Computed values

Within harmonic transition-state theory on r²SCAN+rVV10//rev-vdW-DF2, the reaction Ru(dmbd)(CO)3* → Ru(CH3C(CH)C(CH2)CH3)(CO)3* + H* on Ru(0001) precovered with 10.1 H per nm² (1.59 nm² cell, dmbd: 2,3-dimethylbutadiene) (remark: the same calculation in rev-vdW-DF2 missed its lab check on clean surfaces' barriers; the search may have missed a lower arrangement of the layer; may be too fast, as any rise to the separated fragments isn't counted) is found to have a log10 of the forward rate constant in s⁻¹ (200 °C) of 7.7, a log10 of the forward rate constant in s⁻¹ (300 °C) of 8.7, a log10 of the forward rate constant in s⁻¹ (400 °C) of 9.4 and a log10 of the reaction probability per collision from the gas (300 °C, if the layer doesn't block it) of 0.0.

Within PBEsol ΔSCF on HSE06 geometries, an N atom (bonded to 3 Si at 1.74 to 1.76 Å; 0.9 Å into the 4H-SiC from the interface) in a stack of nitrided SiO₂ on the (112̄0) face of 4H-SiC (remark: atoms' shifts narrowly missed their lab check; one small model of the interface) is found to have a core-level N 1s binding energy (from the valence band maximum of 4H-SiC, calibrated to one measured line) of 396.75 eV.

Within CCSD(T)//PBE0-D3(BJ), the gas-phase reaction LiF → Li + F (remark: not checked against measurements) is found to have a bond dissociation enthalpy at 298 K of 568.4 kJ/mol.

Within RPBE on rescaled r²SCAN geometries, a free-standing (110) slab, 3.06 nm thick, of cubic gold (space group Fm3̄m, cubic) (21 monolayers) (remark: not checked against measurements) is found to have an excess energy over the bulk crystal (0 K) of 0.050 eV/atom and an excess energy per nominal surface area (0 K) of 0.67 J/m².

Within r²SCAN+rVV10, single Ga atom on freestanding pristine monolayer 1H-MoSe₂ (remark: this method missed its lab check) is found to have a binding energy (at its deepest site, against the free atom, positive if bound) of 1.25 eV, an energy relative to the free atom (at the transition state for passing through) of 1.91 eV, an energy relative to bulk Ga (at its deepest site) of 1.79 eV and an energy relative to bulk Ga (at the transition state for passing through) of 4.94 eV.

A surface Mo atom (bonded to H and 10 Mo, and to Cl of the adsorbate; level with the adsorbate-free surface's top heavy atom) beside reacted HfCp2Cl2 (split into C10H9ClHf (on Mo), H (on Mo) and Cl (on Mo)) on clean Mo(110) surface (0.89 nm⁻² coverage) was studied in PBEsol ΔSCF on r²SCAN+rVV10 geometries (remark: its lab check passed, but had no case like this; other products may be lower), where its core-level Mo 3d5/2 binding energy (from the Fermi level, calibrated to one measured line) equals 227.72 eV and its core-level Mo 3d5/2 binding-energy shift (relative to the substrate's own line) equals -0.17 eV.

ordinary Ga–O bond in the vicinity of the interface of amorphous HfO₂ on amorphous InGaZnO₄ (1.4 Å into the amorphous InGaZnO4 from interface 2, total charge 0, reaction: among the atoms of Ga-O + H2, a step that breaks Ga-O and H-H and forms Ga-O, In-H, Zn-O and O-H) was studied in HISS (remark: one path at one site in one model; a more direct path may be much lower; not checked against measurements), where its energy of the transition state relative to the neutral site alone and H2 in the gas equals 2.42 eV.

The reaction Hf(NEtMe)4 → Hf(NEtMe)3* + NEtMe* (Hf(NEtMe)4 = tetrakis(ethylmethylamido)hafnium) at a full inhibitor layer of acetic acid (bound by AcOH → C2H3O2* + ½ H2; 7.4 per nm²) on clean W(110) surface (A = 1.48 nm², P = 10 Pa) was studied in transition-state theory on optB88-vdW//r²SCAN+rVV10 (remark: not checked against measurements; a surface atom is drawn up, over an unknown barrier; from a constrained structure, not a true saddle; the final products' energy is unknown; the inhibitors move aside, over an unknown barrier; with estimated vibrations), where its log10 of the net rate per site in s⁻¹, ignoring competing reactions (150 °C) equals -81.5, its log10 of the net rate per site in s⁻¹, ignoring competing reactions (250 °C) equals -67.2 and its log10 of the net rate per site in s⁻¹, ignoring competing reactions (350 °C) equals -57.6.

Within LDA, Ca-Si co-doped h-BN-like AlN (8.33% Ca, 8.33% Si of cation sites), constrained to be planar (Al₄₀Ca₄Si₄N₄₈ SQS supercell, one configuration, coherent with wurtzite (0001) at -2% biaxial strain) (remark: not checked against measurements) is found to have a lattice constant a of 3.061 Å and a lattice constant c of 4.561 Å.

gaseous Ti(NEtMe)3⁻ (triplet, anion of: tris(ethylmethylamido)titanium) was studied in ωB97X-D3(BJ), where its zero-point energy equals 8.894 eV.

Within HSE06-D3(BJ)//r²SCAN+rVV10, the ligand transfer O* + CCl4 → O-CCl3* + Cl*, which hands Cl to a top Zn atom (originally bonded to 3 O) on pristine wurtzite ZnO(101̄0) (in-plane supercell area: 1.34 nm2) (remark: not checked against measurements; other bonds change too) is found to have a reverse barrier of 3.72 eV.

Ag at the Σ11 (113)[1-10] symmetric tilt grain boundary in fcc Cu (substituting for Cu 1.2 Å from the boundary plane, one solute atom per 0.85 nm²) was studied in r2SCAN (remark: this method missed its lab check), where its segregation energy from a substitutional site in bulk Cu (negative if bound) equals -0.13 eV.

the reaction Ni(tmeda)Cl2(g) + 2 SiH2Cl2(g) → NiSi(s) + tmeda(g) + SiCl2(g) + 4 HCl(g) (tmeda: tetramethylethylenediamine) was studied in ωB97M(2) with measured sublimation enthalpies and rev-vdW-DF2's formation energy of the solid (remark: the same calculation in ωB97M-V missed its lab check), where its reaction enthalpy at 298 K equals 3.34 eV.

A C atom (in C6H19N2Si, which has no bond to the surface; bonded to 3 H and Si; C-Si 1.84 Å) of reacted SiMe2(NMe2)2 (turned into C6H19N2Si (with H from the slab, with no bond to the surface)) on (111)-oriented TiN with O on every N site of the next growth layer and H attached to one of every three such O atoms (1.08 nm⁻² coverage) was studied in RPBE ΔSCF on r²SCAN+rVV10 geometries (remark: its lab check passed, but had no case like this; an idealized termination; other products may be lower; the hole is probably overscreened in this small cell; a charge-transfer final state, so the main line may lie higher), where its core-level C 1s binding energy (from the Fermi level, calibrated to one measured line) equals 285.76 eV.

Within r²SCAN on HSE06 geometries, interstitial Li in monoclinic HfO2 (space group P21/c) (charge 0, spin 1/2, about C1 symmetry, nucleus: Hf with 7 O at 2.07 to 2.25 Å, 3.22 Å from the atom with the most spin) (remark: this charge is never the stable one) is found to have a net spin on the atom (in its Voronoi cell) of 0.149 electrons.

Within rev-vdW-DF2, the band of the Si-O stretch of OH bonded to Hf and Si (one mode per cell) at the reacting site after the step O-H* + HfCl4 → O-HfCl3* + HCl on (OH + H)/Si(100)-(2×1) with one pair on every dimer and all pairs oriented alike along the row (slab model with a cell area of 1.2 nm²) (remark: the product may have lower forms) is found to have a mean length of the stretching bonds of 1.738 Å.

Within HSE06, monoclinic (P21/c) ZrO2 with Al on 12.5% of the cation sites and compensating vacancies on 3.12% of the O sites, with the dopants filling adjacent cation planes in turn, normal to the polar phase's a axis (Zr₂₈Al₄O₆₂ cell at its equilibrium lattice parameters) (remark: not checked against measurements) is found to have a computed band gap (counting any defect levels) of 5.27 eV.

the (109)[010] symmetric tilt grain boundary in C11b WSi₂ was studied in LAK + Landauer transport (remark: the same calculation in r2SCAN missed its lab check on pure metals' clean boundaries; sensitive to the cell, as the crystal has few channels), where its specific resistance equals 6.53 fΩ m², its mean electron reflection probability equals 47.4 % and its Landauer conductance per area equals 0.07257 ×10¹⁵ S/m².

Within HSE06 on r²SCAN+rVV10 geometries, Y-doped wurtzite Al₀.₆₇Sc₀.₃₃N with Y on 8.33% of cation sites (stress-free, one Al₂₈Sc₁₆Y₄N₄₈ SQS, most favourable unconstrained ferroelectric reversal path identified in a cell of 48 f.u.) is found to have a computed band gap (at the transition state) of 3.43 eV.

The reaction O-Si(OEt)3* + H2O → O-Si(OH)(OEt)2* + EtOH (co-reactant's ligand exchange; following O-H* + Si(OEt)4 → O-Si(OEt)3* + EtOH; the grafted Si is bonded to one O of the surface) on amorphous SiO₂ surface bearing 4.1 OH groups per nm² (1.45 nm² simulation cell) was studied in rev-vdW-DF2//r²SCAN+rVV10 (remark: r2SCAN+rVV10 missed its lab check on barriers; a higher saddle may lie on the way; a lower path may exist; one patch of a glass that a learned potential made), where its activation barrier (from the adsorbed state) equals 1.06 eV, its transition-state energy (relative to the separated reactants) equals 0.60 eV and its reverse barrier (from the adsorbed products) equals 0.59 eV.

the reaction Al(N(CH3)2)2(EtCp)* → Al(N(CH3)2)(EtCp)* + N(CH3)2* on Al/Co-terminated CoAl(110) was studied in harmonic transition-state theory on r²SCAN+rVV10//rev-vdW-DF2 (remark: the same calculation in rev-vdW-DF2 missed its lab check on barriers; the slab's lower magnetic state isn't used), where its log10 of the forward rate constant in s⁻¹ (200 °C) equals 2.2, its log10 of the forward rate constant in s⁻¹ (300 °C) equals 4.0, its log10 of the forward rate constant in s⁻¹ (400 °C) equals 5.2, its log10 of the backward rate constant in s⁻¹ (300 °C, per site at unit coverages) equals 2.4 and its log10 of the reaction probability per collision from the gas (300 °C) equals 0.0.

An O atom (neighbours Ga at 1.91 Å (which has 4 O), Zn at 1.93 Å (4 O), Zn at 2.13 Å (4 O), In at 2.18 Å (3 O); 2.52 Å from the defect) at an O vacancy (charge 0; the missing O was bonded to 3 In and 1 Zn; nearest metals In at 1.3 Å, In at 2.1 Å, Zn at 2.2 Å, In at 2.9 Å and Ga at 3.0 Å) in amorphous form of InGaZnO₄ was studied in HSE06 ΔSCF on r²SCAN geometries (remark: not checked against measurements; a learned potential made the glass), where its core-level O 1s binding-energy shift (relative to its element's mean in the defect-free film) equals 0.26 eV.

Within r2SCAN, Nb-doped InGaZnO₄ (R3m, 11.1% of Zn sites substituted, 1.4×10²¹ cm⁻³) (host crystal with unmixed Ga and Zn layers at its undoped r2SCAN lattice constants, regularly spaced neutral dopants, without spin-orbit effects) (remark: the same calculation in HSE06 missed its lab check) is found to have an optical effective mass along c (undoped host with as many electrons in rigid bands) of 0.519 m_e and an optical effective mass perpendicular to c (undoped host with as many electrons in rigid bands) of 0.444 m_e.

An O atom (bonded to 1 In and 2 Ga; 1.86 Å from the defect) at interstitial H (charge +1; as a hydroxyl; nearest metals Ga at 2.6 Å, In at 2.6 Å, Ga at 2.7 Å, In at 2.8 Å and In at 3.0 Å) in In-Ga-Zn oxide (amorphous, 2:3:1 metal atomic ratio) was studied in LAK on r²SCAN geometries (remark: such values missed their lab check; a learned potential made the glass; the sign means little, as η is near 1), where its quadrupole coupling C_Q of ¹⁷O equals -3.97 MHz.

gaseous Ga(SiH3)3 (name: tris(silyl)gallium) was studied in B2GP-PLYP-D3(BJ)//ωB97X-D3(BJ) (remark: not checked against measurements), where its vertical ionization energy equals 8.99 eV, its adiabatic ionization energy equals 8.14 eV, its vertical electron affinity equals 1.08 eV, its adiabatic electron affinity equals 1.36 eV and its anion vertical detachment energy equals 1.90 eV.

the gas-phase dissociative electron attachment e⁻ + 1,3-C4F6 → CF2CFCCF2 + F⁻ (parent molecule: hexafluoro-1,3-butadiene) was studied in CCSD(T)//ωB97X-D3(BJ) (remark: not checked against measurements), where its thermochemical threshold energy at 0 K equals 1.33 eV.

the gas-phase dissociative ionization e⁻ + IrCp(CO)(NH3) → Ir(CO)(NH3) + Cp⁺ + 2 e⁻ was studied in PBE0-D3(BJ)//ωB97X-D3(BJ) (remark: not checked against measurements), where its thermochemical threshold energy at 0 K equals 11.19 eV.

Hf single atom on pristine InSe monolayer, free-standing was studied in RPBE on r²SCAN+rVV10 geometries (remark: the same calculation in r2SCAN+rVV10 missed its lab check; the atom pulls one of the sheet's from its place), where its energy relative to the free atom (at the transition state for passing through) equals -2.90 eV.

SiO adsorbed on Si-terminated PtSi(011) (axes b < a < c) was studied in detailed balance with unit sticking on optB88-vdW//rev-vdW-DF2 (remark: the same calculation in rev-vdW-DF2 missed its lab check on binding energies), where its log10 of the desorption rate constant in s⁻¹ (200 °C) equals -9.9, its log10 of the desorption rate constant in s⁻¹ (300 °C) equals -5.3 and its log10 of the desorption rate constant in s⁻¹ (400 °C) equals -2.1.

Within r²SCAN + harmonic transition-state theory, silicon dangling bond with two Si neighbors and one O neighbor, near the interface between Si(001) and Al₂O₃ (0.6 Å into the Si from interface 1, the upper (001) face of Si against Al2O3, total charge +1, reaction: Si-H + H in a bond of the channel → bare Si + H2) (remark: one path at one site in one model; an end point may not be fully relaxed; more than one step, with one saddle converged; only H's modes are counted; no tunnelling; the same calculation in HSE06 missed its lab check) is found to have a kinetic isotope effect on the forward rate, hydrogen over deuterium (at 125 °C) of 2.2 and a kinetic isotope effect on the forward rate, hydrogen over deuterium (at 400 °C) of 1.8.

the gas-phase ion-pair formation e⁻ + Hf(EtCp)(NMe2)3 → Hf(EtCp)(NMe2)2⁺ (rearranged) + NMe2⁻ + e⁻ was studied in B2GP-PLYP-D3(BJ)//ωB97X-D3(BJ) (remark: not checked against measurements), where its thermochemical threshold energy at 0 K equals 8.31 eV.

Within harmonic transition-state theory on RPBE//rev-vdW-DF2, Ta(CH₃)₃Cl₂(ad) + Al(N(CH₃)₂)2(ad) → Ta(CH₃)₃Cl(ad) + Al(N(CH₃)₂)2Cl(ad) on Al₃Ta(110) (Al-terminated) (remark: an adsorbed state has a lower form, perhaps behind a barrier; the program warned about an electronic state; a lower minimum lies just before the saddle) is found to have a log10 of the forward rate constant in s⁻¹ (200 °C, per site at unit coverages) of 5.7, a log10 of the forward rate constant in s⁻¹ (300 °C, per site at unit coverages) of 6.3 and a log10 of the forward rate constant in s⁻¹ (400 °C, per site at unit coverages) of 6.7.